Calculated properties

At the rev-vdW-DF2//r2SCAN+rVV10 level, the reaction F* + Hf(MeCp)2Me(OMe) → Me* + Hf(MeCp)2F(OMe) (Hf(MeCp)2Me(OMe) = methoxo(methyl)bis(methylcyclopentadienyl)hafnium) on non-crystalline HfO2 with an areal fluorine density of 6.7 atoms nm⁻² (1.19 nm² cell) (remark: not checked against measurements; one patch of a glass that a learned potential made; the slab has a lower form) shows a reaction energy before product desorption, relative to the separated reactants of -0.87 eV, a reaction energy between isolated reactants and isolated products of 0.15 eV and a reaction energy for desorption of the gaseous product of 1.02 eV.